Computed values

| crystal | symmetry | case | observed | theory | remark | result |
|---|---|---|---|---|---|---|
| SbTe3 | R3m | - | - | PBEsol | - | DOS near EF (about ±0.2 eV) 0.619 states/eV per atom; Fermi velocity averaged over the Fermi surface 7.851 10⁵ m/s |
| YC2 | P6/mmm | on the lattice of YB2 | - | LDA+SOC | - | DOS near EF (about ±0.2 eV) 0.458 states/eV per atom; Fermi velocity averaged over the Fermi surface 6.449 10⁵ m/s |
| A7 antimony | - | under biaxial strain of +1% in the (0001) plane | - | PBE+SOC | doubtful | DOS near EF (about ±0.2 eV) 0.084 states/eV per atom |
| fcc silver | - | - | shear modulus 27 GPa, Young's modulus 83 GPa (fcc), C11 124 GPa (fcc, 298 K), C12 90 GPa (fcc, single crystal) | PBE | - | DOS near EF (about ±0.2 eV) 0.275 states/eV per atom; Fermi velocity averaged over the Fermi surface 13.90 10⁵ m/s; shear modulus (VRH average) 27.09 GPa; VRH-averaged elastic modulus E 73.96 GPa; C11 110.8 GPa; C12 81.67 GPa |
| Ge2SbGaTe5 | P3m1, #156 | +3% (0001) biaxial strain, out-of-plane dimension fixed | - | rev-vdW-DF2 | doubtful | DOS near EF (about ±0.2 eV) 0.264 states/eV per atom |
| ScCo3B2 | P6/mmm, #191 | lattice fixed to that of ErCo3B2 | - | PBEsol | - | DOS near EF (about ±0.2 eV) 0.548 states/eV per atom; largest on-site spin moment 0.000 μB |
| NbMo2CrN4 | P2/m, #10 | +2.25% strain along [100], no Poisson relaxation | - | PBEsol | doubtful | DOS near EF (about ±0.2 eV) 0.516 states/eV per atom; largest on-site spin moment 0.585 μB |
| AuCuO4 | Amm2, #38 | P = 1 GPa | - | PBE+D3(BJ) | - | DOS near EF (about ±0.2 eV) 0.624 states/eV per atom |